At the PBE+D3(BJ) level, rhombohedral MoAsF (space group R3m, rhombohedral) shows a volume of 16.0 Å³/atom.
At the PET-OMAD-S (machine-learned potential) level, TlSe (space group Fm-3m) shows an energy relative to the I4/mcm structure of -7.89 meV/atom.
According to RPBE+D3, tetragonal stannic fluoride (space group I4/mmm, tetragonal) (pressurized to 2 GPa) has an electron effective mass of 0.56 m_e.
According to PBE, trigonal GaBNP (space group P3m1, trigonal) has a lattice constant a of 3.209 Å, a lattice constant c of 5.393 Å, a density of 4.333 g/cm³, a mean distance to the nearest neighbour of 1.786 Å, a shortest distance from B to its first shell of neighbours of 1.584 Å and a longest distance from B to its first shell of neighbours of 1.584 Å.
At the PBE level, InGaNSb (space group P3m1) (remark: without LO-TO splitting) shows a highest zone-center phonon of 511 cm-1.
According to PBE0@PBE, monoclinic InGaPAs (space group Cm, monoclinic) (ε = +1.5% along [010], all other strain components zero) has a calculated smallest direct gap of 1.697 eV.
According to r2SCAN, monoclinic CrTiCO (space group Cm, monoclinic) has a density of states within about 0.4 eV of the Fermi level of 0.601 states/eV per atom.
According to revTPSS, trigonal Si₂CGe (space group P3m1, trigonal) has a density of states within about 0.2 eV of the Fermi level of 0.250 states/eV per atom and a mean Fermi velocity of 5.797 10⁵ m/s.
According to WC, trigonal HfSiC₂ (space group P3m1, trigonal) (in the unit cell of TiSiC₂) has a hole mass (harmonic mean over directions) of 0.553 m_e.
At the rVV10 level, orthorhombic TiCrO₂Cl₂ (space group Pmm2, orthorhombic) shows a volume of 16.6 Å³/atom.
According to PBE, orthorhombic Ga₃Al₃P₄As₂ (space group Pmm2, orthorhombic) (under uniaxial strain of +2% in the [010] direction) has a volume of 22.0 Å³/atom.
At the LDA level, trigonal RuIr₂Co₃ intermetallic (space group P3m1, trigonal) shows a magnetic moment of 0.76 μB/atom.
At the PBE level, MnSe (space group I-4m2) (-3.6% biaxial strain in the (110) plane) shows a magnetic moment of 0.00 μB/atom.
At the PBE level, hexagonal magnesium copper oxide (MgCuO₂) (space group P6̄m2, hexagonal) (remark: doubtful) shows a magnetic moment of 0.10 μB/atom.
According to LDA, Ag5AsBr2 (space group R-3m) (at 1.5 GPa) has a density of states within about 0.2 eV of the Fermi level of 0.220 states/eV per atom.
According to PBEsol, orthorhombic iron zinc carbide (FeZn₃C₄) (space group Immm, orthorhombic) (pressurized to 8 GPa) has a lattice constant a of 3.398 Å, a lattice constant b of 4.241 Å, a lattice constant c of 10.40 Å, a density of 6.646 g/cm³, a mean distance to the nearest neighbour of 1.745 Å and a shortest distance from Zn to its first shell of neighbours of 2.147 Å.
According to PBEsol, rhombohedral silver copper chloride (AgCuCl₂) (space group R3m, rhombohedral) has an elastic constant C44 of -5.60 GPa.
At the vdW-DF-C09 level, rhombohedral LaScB₂O₆ (space group R3̄, rhombohedral) (under uniaxial strain of -0.75% in the [112̄0] direction) (remark: doubtful) shows a hole mass (harmonic mean over directions) of 1.775 m_e.
At the PBE level, PtCu2 (space group P-3m1) shows a density of 13.27 g/cm³, a mean distance to the nearest neighbour of 2.587 Å, a lattice constant a of 2.699 Å, a lattice constant c of 6.393 Å and a mean distance from the Cu site to its 12 nearest neighbours of 2.656 Å.
At the HSE06@PBE level, GaAl2As3 (space group Imm2) (+3% biaxial strain in the (001) plane, other dimensions held) shows a calculated band gap of 1.56 eV.
At the r2SCAN level, PtPdGa2 (space group P4/mmm) shows a volume of 14.8 Å³/atom.
According to r2SCAN, trigonal Zn₆SeTe₅ (space group P3m1, trigonal) (under uniaxial strain of -2% in the [11̄00] direction) has an electron effective mass of 0.17 m_e.
At the HSE06 level, trigonal Sn₃S₂Se₄ (space group P3̄m1, trigonal) shows a calculated band gap of 1.24 eV.
According to PET-OMat-S (machine-learned potential), monoclinic ordered Ge₀.₁₈₇₅Si₀.₈₁₂₅ (space group Pm, monoclinic) ((001) plane strained biaxially by -1.5%) has an energy relative to the unstrained cell of 5.906 meV/atom and a mean in-plane stress, positive in tension of -3.096 GPa.